Calculations on interstitial Ar in alpha-Al₂O₃ with G0W0@r2SCAN + r2SCAN relaxation energies (remark: the carriers may be the host's own; a lower state may be missing; the guest may have taken a host atom's site; the host's gap may be too narrow; the carriers probably lie mostly on the host's atoms; not converged with the cell's size; not checked against measurements) yield a (2+/0) transition level above the valence band of 3.19 eV. With G0W0@r2SCAN + r2SCAN+rVV10 relaxation energies, we obtain for Sn on Se's site in α-GeSe (space group Pnma) (remark: a charge may not be stable; not converged with the cell's size; not checked against measurements) an acceptor ionization energy (0/−) of 0.84 eV and a (−/2−) double acceptor level above the valence band of 0.89 eV. With DD-RSH-CAM, we obtain for a Sb dopant on a Ti site in anatase TiO₂ (remark: not converged with the cell's size; a charge may not be stable; this method missed its lab check) a (+/−) transition level above the valence band of 4.64 eV and a (+/−) transition level below the conduction band of 0.02 eV. With HSE06 + a hydrogenic model with r2SCAN's band mass, we obtain for an Er dopant on a Ge site in rhombohedral GeTe (remark: spin-orbit coupling matters here, and is left out; this method missed its lab check; 4f levels left out) a (+/0) donor level above the valence band of 0.73 eV and a donor ionization energy (+/0) of 0.00 eV. With r2SCAN with HSE06 band edges, we obtain for interstitial H in GaP a (+/−) transition level above the valence band of 1.27 eV and a (+/−) transition level below the conduction band of 0.98 eV. With r2SCAN with HSE06 band edges + a polaron self-interaction correction, we obtain for a F dopant on an O site in HfO₂ (space group Pca2₁, No. 29) (on the 4a site with 3 Hf + 1 O neighbours at a mean 2.21 Å) (remark: a charge may not be stable; the host's gap may be too narrow; the carriers probably lie mostly on the host's atoms; this method missed its lab check) a (+/0) donor level above the valence band of 5.41 eV, a donor ionization energy (+/0) of 0.67 eV, an acceptor ionization energy (0/−) of 5.45 eV and a (0/−) acceptor level below the conduction band of 0.63 eV. With HSE06 hybrid DFT, we obtain for interstitial P in diamond cubic Si (space group Fd-3m) (remark: a lower state may be missing; a charge may not be stable; this method missed its lab check) a (+/0) donor level above the valence band of 0.58 eV, a donor ionization energy (+/0) of 0.56 eV, an acceptor ionization energy (0/−) of 0.73 eV and a (0/−) acceptor level below the conduction band of 0.41 eV. With dielectric-dependent range-separated hybrid r2SCAN, we obtain for freestanding monolayer 2H-WSe₂ under 4% biaxial tension with one W vacancy (remark: such values missed their lab check) a (+/0) donor level above the valence band of 0.22 eV, a donor ionization energy (+/0) of 1.74 eV, a Fermi-level position of the +1/0 charge-state transition, with the vacuum level as zero of -5.63 eV, an acceptor ionization energy (0/−) of 1.22 eV, a (0/−) acceptor level below the conduction band of 0.74 eV and a Fermi-level position of the 0/-1 charge-state transition, with the vacuum level as zero of -4.63 eV. With DD-r2SCAN, we obtain for a complex of a C dopant on an O site and interstitial Li in beta-Ga₂O₃ (space group C2/m, No. 12) (in its lowest form at each charge) (remark: its two charges lie on unlike sites or axes; not checked against measurements) a (+/−) transition level above the valence band of 4.06 eV, a rate of change with pressure of ET − EV for the (+1/-1) level of 12 meV/GPa and a shift per unit pressure of the (+1/-1) trap depth measured from the conduction band edge, EC − ET of 33 meV/GPa. Calculations on interstitial Cl in 2H-MoS2 (space group P63/mmc) with HSE06 hybrid DFT (remark: a lower state may be missing; this method missed its lab check) yield a (+/−) transition level above the valence band of 0.49 eV and a (+/−) transition level below the conduction band of 0.95 eV. With HSE06 hybrid DFT, we obtain for nitrogen adatom on free-standing single-layer 1T-HfS₂ (remark: the same atoms are lower as another defect; such values missed their lab check) a (+/0) donor level above the valence band of 0.73 eV, a donor ionization energy (+/0) of 1.45 eV, a Fermi-level position of the +1/0 charge-state transition, with the vacuum level as zero of -6.33 eV, an acceptor ionization energy (0/−) of 1.59 eV, a (0/−) acceptor level below the conduction band of 0.59 eV and a Fermi-level position of the 0/-1 charge-state transition, with the vacuum level as zero of -5.46 eV. With r2SCAN meta-GGA, we obtain for an oxygen–yttrium divacancy in cubic Y₂O₃ (in its lowest form at each charge) (remark: a doubtful electronic state; not checked against measurements) a (2−/3−) triple acceptor level above the valence band of 4.67 eV, a rate of change with pressure of ET − EV for the (-2/-3) level of 24 meV/GPa and a shift per unit pressure of the (-2/-3) trap depth measured from the conduction band edge, EC − ET of 3 meV/GPa. With DD-r2SCAN, we obtain for P on Si's site in β-Si3N4 (space group P63/m) (net spin 0 μB at charge -1 and 1 μB at charge -2) (remark: it has rearranged away from the named sites; one charge is never the lowest (negative U)) a (−/2−) double acceptor level above the valence band of 5.77 eV and a (−/2−) double acceptor level below the conduction band of 1.18 eV. With DD-RSH-CAM, we obtain for Cl on N's site in Si2ON2 (space group Cmc21) (remark: a charge may not be stable; the host's gap may be too wide) an acceptor ionization energy (0/−) of 5.38 eV, a (0/−) acceptor level below the conduction band of 2.73 eV, a (−/2−) double acceptor level above the valence band of 5.61 eV and a (−/2−) double acceptor level below the conduction band of 2.50 eV. Calculations on a N dopant on a Se site in cristobalite-like GeSe₂ (space group I4̄2d, No. 122) with HSE06 hybrid DFT (remark: a lower state may be missing; the host's gap may be too narrow; not checked against measurements) yield a (+/0) donor level above the valence band of 0.13 eV, a donor ionization energy (+/0) of 2.35 eV, an acceptor ionization energy (0/−) of 0.56 eV and a (0/−) acceptor level below the conduction band of 1.93 eV. With G0W0@r2SCAN + r2SCAN+rVV10 relaxation energies, we obtain for an Ir dopant on a B site in h-BN (space group P6₃/mmc, No. 194) (remark: spin-orbit coupling matters here, and is left out; a lower state may be missing; less sure for a partly filled d or f shell; the host's gap may be too narrow; not converged with the cell's size; not checked against measurements) a (−/2−) double acceptor level above the valence band of 4.88 eV. Calculations on a complex of a Ga dopant on an Al site and a vacancy on the N sublattice in AlN (in its lowest form at each charge) with DD-r2SCAN (remark: not checked against measurements) yield a (+/0) donor level above the valence band of 4.58 eV, a rate of change with pressure of ET − EV for the (+1/0) level of 1 meV/GPa and a shift per unit pressure of the (+1/0) trap depth measured from the conduction band edge, EC − ET of 43 meV/GPa. Calculations on an indium–oxygen divacancy in InGaZnO₄ (space group P2/m, No. 10) (with its cations ordered, in its lowest form at each charge) with HSEsol (remark: not checked against measurements) yield an acceptor ionization energy (0/−) of 1.00 eV, a rate of change with pressure of ET − EV for the (0/-1) level of -7 meV/GPa and a shift per unit pressure of the (0/-1) trap depth measured from the conduction band edge, EC − ET of 30 meV/GPa. With DD-RSH-CAM, we obtain for interstitial H in hawleyite (CdS) (remark: this method missed its lab check) a (+/−) transition level above the valence band of 2.52 eV and a (+/−) transition level below the conduction band of 0.16 eV. Calculations on Hf_S in free-standing monolayer 2H-WS₂ with rev-vdW-DF2 (remark: such values missed their lab check) yield a (+/0) donor level above the valence band of 0.09 eV, a donor ionization energy (+/0) of 1.78 eV, a Fermi-level position of the +1/0 charge-state transition, with the vacuum level as zero of -5.84 eV, an acceptor ionization energy (0/−) of 2.23 eV, a (0/−) acceptor level below the conduction band of -0.36 eV and a Fermi-level position of the 0/-1 charge-state transition, with the vacuum level as zero of -3.70 eV. With DD-RSH-CAM, we obtain for a Sc dopant on a Hf site in HfZrO₄ (space group Cmmm, No. 65) (remark: less sure for a partly filled d or f shell; a lower state may be missing; this method missed its lab check) an acceptor ionization energy (0/−) of 1.42 eV and a (0/−) acceptor level below the conduction band of 5.03 eV. Calculations on adjacent S vacancies on opposite sides of the layer in free-standing monolayer 1T-SnS₂ with r2SCAN+rVV10 (remark: such values missed their lab check) yield an acceptor ionization energy (0/−) of 2.30 eV, a (0/−) acceptor level below the conduction band of -0.35 eV, a Fermi-level position of the 0/-1 charge-state transition, with the vacuum level as zero of -4.81 eV, a (−/2−) double acceptor level above the valence band of 2.68 eV, a (−/2−) double acceptor level below the conduction band of -0.73 eV and a Fermi-level position of the -1/-2 charge-state transition, with the vacuum level as zero of -4.43 eV. With HSE06 hybrid DFT, we obtain for Pt_Mo in free-standing monolayer 2H-MoSe₂ (remark: the defect holds the carrier little better than the perfect sheet does; such values missed their lab check) a (−/2−) double acceptor level above the valence band of 2.12 eV, a (−/2−) double acceptor level below the conduction band of -0.14 eV and a Fermi-level position of the -1/-2 charge-state transition, with the vacuum level as zero of -3.60 eV. Calculations on P on S's site in free-standing monolayer 1T-ZrS2 with rev-vdW-DF2 (remark: such values missed their lab check) yield a (2+/+) double donor level above the valence band of -0.12 eV, a (2+/+) double donor level below the conduction band of 1.26 eV, a Fermi-level position of the +2/+1 charge-state transition, with the vacuum level as zero of -6.72 eV, a (+/−) transition level above the valence band of 0.36 eV, a (+/−) transition level below the conduction band of 0.77 eV and a Fermi-level position of the +1/-1 charge-state transition, with the vacuum level as zero of -6.23 eV.